Simulation summary

BiCuSe2 (Pnma); r²SCAN+rVV10; gravimetric O2 uptake in the first step: 0.7 %